With DD-PBE0 on HSE06 geometries, we obtain for aluminum-site zinc in alpha-Al2O3 (space group R-3c, rhombohedral) (Q = +1, S = 1, ~C3) a net spin on all the Al atoms of -0.04 electrons, a net spin on all the O atoms of 1.88 electrons and a net spin on all the Zn atoms of 0.16 electrons.

With DFT-HSE06, we obtain for nitrogen-site carbon in wurtzite AlN (Q = +1, S = 1, ~C1) a net spin on all the Al atoms of 0.21 electrons, a net spin on all the C atoms of 1.24 electrons and a net spin on all the N atoms of 0.54 electrons.